## H-passivated Si(001)-(2×1) with +1.5% biaxial in-plane strain, reaction SiCl2(g) + H* → SiHCl2* (insertion in a surface bond) at a surface Si atom, cell cross-section 2.44 nm² parallel to the surface
RPBE//r2SCAN+rVV10 results
remark: not checked against measurements
E_ads of the unreacted molecule (negative = bound): 0.25 eV
overall reaction energy, from the separated reactants to the product: -1.09 eV

## fluorine-terminated (0001) surface of α-quartz SiO2 (9.7 F atoms per nm²), etch step (*O)SiF3 + CF2(g) → SiF3-CF2-*O (CF2 inserting into the Si-O back bond; once the site has reacted with 1 HF), computational cell spanning 1.44 nm² in the surface plane
HSE06-D3(BJ)//r2SCAN+rVV10 results
remark: not checked against measurements
adsorption energy ΔE_ads of the unreacted species (more negative = more strongly bound): -0.19 eV
energy of the product state with respect to the non-interacting reactants: -0.55 eV